DFT results

rMS-RPBEl predicts that Cd substituting for Ag in Pd5AgP [P4/mmm] (1 in 4) (remark: doubtful: it includes the strain energy of another functional's geometry) has a substitution energy E_sub of -1.05 eV.

DFT (r2SCAN) predicts that La5Lu3Si8O28 [P1] has a mean interatomic distance between lanthanum and its 7 nearest neighbouring atoms of 2.477 Å.